Sr₂(CN₂)Cl₂ in No. 12 (for T = 600 K) was studied in r2SCAN, where its four phonon percent of heat carrying phonons scattering equals 15 and its tunnelling percent of conductivity equals 14. Within r2SCAN, the 197Au nuclear gamma resonance (NGR) spectrum of MgAu₄ in No. 87 is found to have a quadrupole splitting (Au) of -0.66 mm/s, a field gradient Vzz (Au) of -5.53 ×10²¹ V/m² and a field gradient's asymmetry (Au) of 0.91. 1L-WS₂ covered by a-TiO₂ was studied in r2SCAN (remark: a learned potential made the glass; this method failed its lab check), where its insulator density equals 3.211 g/cm³ and its insulator's optical permittivity equals 4.547. The point defect Lu_Nb in monoclinic fergusonite LuNbO₄ (under the most favorable growth conditions for the defect) was studied in r²SCAN with HSE06 band edges, where its formation energy with Fermi level in mid gap equals 0.67 eV. Pd₄PtCu₅ in No. 123 was studied in r2SCAN, where its field gradient Vzz (Pt) equals -2.34 ×10²¹ V/m² and its field gradient's asymmetry (Pt) equals 0.00. Within r2SCAN, the 197Au nuclear gamma resonance (NGR) spectrum of Ir₂AuSn₄ in No. 166 is found to have a quadrupole splitting (Au) of -3.44 mm/s, a field gradient Vzz (Au) of -32.4 ×10²¹ V/m² and a field gradient's asymmetry (Au) of 0.00. The 193Ir nuclear gamma resonance (NGR) spectrum of double perovskite Sr₂YbIrO₆ was studied in r2SCAN, where its isomer shift against Ir metal (Ir) equals 0.00 mm/s, its quadrupole splitting (Ir) equals 1.86 mm/s, its field gradient Vzz (Ir) equals 11.6 ×10²¹ V/m² and its field gradient's asymmetry (Ir) equals 0.50. Holes in CuAlHfS4 in Imma was studied in HSE06+SOC, where its Seebeck coefficient at 300 K (doping 1e+18 per cm³) equals 524 μV/K, its Seebeck coefficient at 300 K (doping 1e+19 per cm³) equals 333 μV/K, its Seebeck coefficient at 300 K (doping 1e+20 per cm³) equals 175 μV/K and its Seebeck coefficient at 300 K (doping 1e+21 per cm³) equals 54 μV/K. Within r2SCAN, Sr₄Pt₃Si in No. 25 is found to have a field gradient's asymmetry (Si) of 0.05. The point defect C_N in Hf₂ON₂ in No. 139 (under the most favorable growth conditions for the defect) was studied in r²SCAN with HSE06 band edges, where its formation energy with Fermi level in mid gap equals 2.45 eV. Sc₈FeAl₂ in No. 12 was studied in r²SCAN+SOC, where its orbital moments (spins along [−0.10 0 1], Fe) equals 0.035 μB and its orbital moments (spins along b, Fe) equals 0.033 μB. TiFeNi₆ in No. 123 was studied in r²SCAN+SOC, where its magnetic anisotropy constant equals 0.12 MJ/m³, its magnetic anisotropy energy equals 0.065 meV per magnetic atom, its magnetic anisotropy field equals 0.42 T, its magnetic hardness parameter equals 0.55 and its bound on the energy product equals 95 kJ/m³. A neutral Sb vacancy in Ni2HfSb in P63/mmc (Sb-rich) was studied in r2SCAN (remark: ends as Ni on Sb's site, 4.1 Å from a vacancy of Ni), where its defect formation energy equals 2.05 eV. FeNi₅Pt₂ in No. 139 was studied in r²SCAN+SOC, where its magnetic anisotropy constant equals -1.19 MJ/m³ and its magnetic anisotropy energy equals -0.12 meV per magnetic atom. Within r²SCAN+rVV10, the 121Sb nuclear gamma resonance (NGR) spectrum of U₃TiSb₅ in No. 193 is found to have a mean isomer shift against InSb of 0.72 mm/s. CsCuFe2Cl8 in C2/m was studied in r²SCAN+U+rVV10 shifted to the HSE06 gap, where its refractive index at 589 nm equals 1.78. CrFe₂Ni₆ in No. 69 was studied in r²SCAN+SOC, where its orbital moments (spins along a, Cr) equals 0.001 μB, its orbital moments (spins along a, Fe) equals 0.047 μB, its orbital moments (spins along c, Cr) equals -0.011 μB and its orbital moments (spins along c, Fe) equals 0.055 μB. BaHg₄ in No. 139 was studied in r2SCAN, where its field gradient Vzz (Hg) equals 13.7 ×10²¹ V/m² and its field gradient's asymmetry (Hg) equals 0.61. Within r2SCAN, BaMgIrZn₂ in No. 123 is found to have a field gradient Vzz (Ir) of 13.2 ×10²¹ V/m², a field gradient's asymmetry (Ir) of 0.00, a quadrupole coupling size (Ir) of 260 MHz and a highest NQR line (Ir) of 130 MHz. Within r2SCAN, Zn₂PtO₄ in No. 95 is found to have a hole polaron mass of 9.6 m_e. Within r2SCAN, LaMg₄Ir₂ in No. 136 is found to have a field gradient Vzz (Ir) of -22.6 ×10²¹ V/m², a field gradient's asymmetry (Ir) of 0.12, a quadrupole coupling size (Ir) of 445 MHz and a highest NQR line (Ir) of 223 MHz. UOs₄B₄ in No. 142 was studied in r2SCAN, where its highest NQR line (B) equals 0.249 MHz. Within r²SCAN with HSE06 band edges, the point defect V_Ge in FeSi-type RuGe is found to have a transition level above valence band (-1/-2) of 0.33 eV and a transition level below conduction band (-1/-2) of 0.28 eV. HgSnSe in No. 63 was studied in r²SCAN+rVV10, where its field gradient Vzz (Hg) equals -15.8 ×10²¹ V/m², its field gradient's asymmetry (Hg) equals 0.15, its quadrupole coupling size (Hg) equals 148 MHz and its highest NQR line (Hg) equals 74.2 MHz.